r2SCAN+rVV10 predicts that the band of the Ge-B stretch of BH2 bonded to Ge and Si (mixed with the bend of SiH bonded to B and two Si; skeletal bend at SiH bonded to B and two Si; the lower in wavenumber of 2 such; one mode per cell) at the reacting site after the step BH3(g) → BH2* + H* (at the two atoms of one dimer (bare Si and bare Ge)) on otherwise H-terminated Si(001)-2×1 (simulation cell of 2.4 nm²) (remark: other bonds also changed, which the equation doesn't show; the product may have lower forms) has a mean internuclear distance r of the bonds taking part in the stretch of 1.990 Å, a longitudinal Cartesian force constant between the bonded atoms of 11.2 eV/Å² and a portion of the band attributable to the stated motion of 45 %.
rev-vdW-DF2 predicts that the band of the symmetric C-H stretch of CH2 bonded to C and Si (one mode per cell) at the reacting site before the step O-H* + O-Si(nPr)Cl2* → (O)2Si(nPr)Cl* + HCl (earlier: Si(nPr)Cl3 binds at O-H and loses Cl as HCl) on amorphous SiO2 with 4.1 OH/nm² (simulation cell of 1.5 nm²) (remark: one small patch, and a learned potential made the glass) has a mean internuclear distance r of the bonds taking part in the stretch of 1.108 Å.
PBEsol predicts that the band of the N-H stretch of NH bonded to two Si (2 modes per cell) on amorphous Si3N4 with 4.3 F and 4.3 NH per nm² (simulation cell of 1.2 nm²) (remark: one small patch, and a learned potential made the glass) has a mean internuclear distance r of the bonds taking part in the stretch of 1.019 Å.
PBEsol predicts that the band of the C-C stretch of CH3 bonded to C (mixed with the rock of CH3 bonded to C; antisymmetric N-C stretch of CH2 bonded to C and N; the higher in wavenumber of 2 such; one mode per cell) at the reacting site before the step O-SiH2(NEt2)* + H2O → O-SiH2(OH)* + HNEt2 (earlier: SiH2(NEt2)2 binds at O-H and loses NEt2 as HNEt2) on amorphous InGaZnO4 with 6.9 OH/nm² (simulation cell of 1.2 nm²) (remark: one small patch, and a learned potential made the glass) has a mean internuclear distance r of the bonds taking part in the stretch of 1.519 Å.